- Mn2Sb (P4/nmm): WC (remark: not the ground state) total magnetic moment per atom 1.58 μB per atom [observed: saturation moment per atom = 0.633 μB]
- NiFBr (P21/m): r²SCAN max. atomic spin moment m_s 1.638 μB
- RhAsTe (P213): GGA-PBEsol bulk modulus 138 GPa
- Ga2Al5P4Bi3 (R3m): r²SCAN formation energy -0.27 eV per atom